Q: What does r2SCAN give for Ga at the Ge position (GaGe) (4-fold site) in MnCo$_4$Ge$_6$ (I-42m) (1 of 18 replaced)?
A: The energy of substitution is -0.34 eV.

Q: What does r2SCAN+SOC give for Li at the Au position (LiAu) (next to 5 Au, 4 Ca and 1 Sc) in CaScAu$_4$ (P4/mmm) (1 of 16 replaced)?
A: The energy of substitution is 0.36 eV.

Task: estimate the HSE06 result for Li at the Pt position (LiPt) in L12 MnPt$_3$ (1 of 24 replaced) (remark: doubtful: it includes the strain energy of another functional's geometry).
Answer: energy of substitution -0.19 eV

Task: estimate the r2SCAN result for Cl at the Se position (ClSe) (site 2 of 4) in a sheet of ordered Hf$_{0.5}$Zr$_{0.25}$Ti$_{0.25}$Se$_2$ (1 of 16 replaced).
Answer: energy of substitution -0.68 eV

Q: What does PBEsol give for As at the Sn position (AsSn) in ordered Ge$_{0.5}$SiSn$_{0.5}$C (P6$_3$mc) (1 of 8 replaced)?
A: The energy of substitution is 1.24 eV.

Task: estimate the r2SCAN result for La at the Y position (LaY) (next to 3 Ca, 12 Mg and 1 Y) in CaMg$_8$Y$_3$ (P3m1) (1 of 9 replaced).
Answer: energy of substitution -0.08 eV

Q: What does WC give for Cu at the Zn position (CuZn) (4-fold site) in LaZn$_3$N$_3$ (P6$_3$/mmc) (1 of 18 replaced) (remark: doubtful: it includes the strain energy of another functional's geometry)?
A: The energy of substitution is 1.66 eV.

Q: What does LDA give for Pb at the Al position (PbAl) in In$_2$AlPSb$_2$ (I-4m2) (1 of 5 replaced) (remark: doubtful)?
A: The energy of substitution is 1.03 eV.

Task: estimate the r2SCAN+rVV10 result for Sb at the Se position (SbSe) in ordered GeS$_{0.5}$Se$_{0.5}$ (P3m1) (1 of 9 replaced) (remark: doubtful: it includes the strain energy of another functional's geometry).
Answer: energy of substitution 0.93 eV

Q: What does HSE06 give for O at the N position (ON) in CaRuBN (P4/nmm) (1 of 8 replaced)?
A: The energy of substitution is -3.50 eV.

Q: What does r2SCAN give for As at the Nb position (AsNb) in Nb$_3$Au (Pm-3n) (1 of 24 replaced)?
A: The energy of substitution is -0.03 eV.

Task: estimate the PBEsol result for Te at the As position (TeAs) (site 3 of 3) in Ga$_2$AlAs$_3$ (Cc) (1 of 24 replaced) (remark: doubtful).
Answer: energy of substitution 0.92 eV

Task: estimate the HSE06 result for a B substitutional (BSi) (site 7 of 7) in silicon (P222$_1$) (1 of 36 replaced) (remark: doubtful: it includes the strain energy of another functional's geometry).
Answer: energy of substitution 1.42 eV

Q: What does optB88-vdW give for Ge at the As position (GeAs) in MgPd$_7$As$_2$Te$_2$ (I4/mmm) (1 of 4 replaced) (remark: doubtful: it includes the strain energy of another functional's geometry)?
A: The energy of substitution is 0.04 eV.

Q: What does r2SCAN give for Ta at the Ca position (TaCa) in Ba$_2$CaRuO$_6$ (Fm-3m) (1 of 4 replaced) (remark: not the ground state)?
A: The energy of substitution is -4.44 eV.

Task: estimate the r2SCAN+SOC result for Y at the Sc position (YSc) (site 1 of 4) in Sc$_9$ZrIn$_2$ (P4/mmm) (1 of 18 replaced).
Answer: energy of substitution 0.32 eV

Task: estimate the vdW-DF-cx result for Cd substituting for Mg (next to 6 Mg, 4 Sr and 2 Zn) in SrMg4Zn (Pmma) (1 in 16) (remark: doubtful: it includes the strain energy of another functional's geometry).
Answer: energy of substitution -0.26 eV

Task: estimate the SG4 result for Nb substituting for Zr in Y3Zr3TaN8 (R-3m) (1 in 12) (remark: doubtful: it includes the strain energy of another functional's geometry).
Answer: energy of substitution 1.31 eV

Q: What does HSE06 give for Cd at the Al position (CdAl) (site 2 of 2) in ordered Ga$_{0.4}$Al$_{0.6}$P (C2) (1 of 9 replaced) (remark: doubtful: it includes the strain energy of another functional's geometry)?
A: The energy of substitution is 2.60 eV.

Q: What does PET-OMAD-S (machine-learned potential) give for Zn at the Ag position (ZnAg) in silver arsenate (P-43n) (1 of 12 replaced)?
A: The energy of substitution is -1.83 eV.

Q: What does r2SCAN+rVV10 give for Fe at the Zn position (FeZn) (next to 3 Se and 1 Te) in Zn$_3$Se$_2$Te (C222) (1 of 12 replaced) (remark: doubtful: it includes the strain energy of another functional's geometry)?
A: The energy of substitution is 1.22 eV.

Task: estimate the r2SCAN result for Pd at the Co position (Pd$_\text{Co}$) (next to 8 Si) in VCo$_3$Si$_5$ (I-4m2) (1 of 12 replaced).
Answer: energy of substitution 0.15 eV

Q: What does HSE06 give for Ge substituting for Al in CaAl2B2O7 (R32) (1 in 8)?
A: The energy of substitution is 6.40 eV.

Q: What does PBEsol give for Zn substituting for Al in Hf6PtAl2 (P-62m) (1 in 6)?
A: The energy of substitution is 0.74 eV.